Computed values

Cu<sub>2</sub>Hg<sub>3</sub>Ga<sub>2</sub>S<sub>2</sub>Cl<sub>6</sub> (P-1, no. 2) by HSEsol → electronic permittivity 4.32, lowest optical vibration at Γ 26 cm⁻¹, highest vibration at Γ, with the longitudinal shift 414 cm⁻¹
MgAg<sub>3</sub>Ga<sub>2</sub> (Pmmn, no. 59) by DFT (r2SCAN) → theoretical band gap 0.00 eV